We ran PBEsol+SOC + Landauer transport on Zn at the Σ3 (112)[1-10] symmetric tilt grain boundary (coherent twin) in bcc W (substituting for W, 8.13 solute atoms per nm²) (remark: the same calculation in r2SCAN missed its lab check on pure metals' clean boundaries; may not be converged) and found that its additional specific resistance due to the solute is 0.54 fΩ m², its specific resistance is 1.73 fΩ m², its mean reflection coefficient for electrons is 57.5 % and its conductance per area from the Landauer formula is 0.3323 ×10¹⁵ S/m².